DFT results

Calculations on an O monovacancy close to the am-SiO2/beta-Ga2O3(010) heterointerface (a-SiO2 side, 3.1 Å from interface 1, site with 2 Si nearest neighbors) with TASK (remark: one site in one model; shallow levels aren't counted; a nearby site is lower; a lower state of another sort isn't counted) yield a most stable charge state q with Fermi level at the valence-band maximum of β-Ga2O3 of 2 e and a thermodynamically stable charge state with Fermi level at the conduction band edge of β-Ga2O3 of 0.00 e. With HSE06, we obtain for a V_O–N complex near the a-Al2O3/β-Ga2O3(-201) interface (at a depth of 1.1 Å inside the β-Ga2O3, measured from interface 1) (remark: one site in one model; shallow levels aren't counted) a most stable charge state q with Fermi level at the valence-band maximum of β-Ga2O3 of 1 e and a thermodynamically stable charge state with Fermi level at the conduction band edge of β-Ga2O3 of -1 e.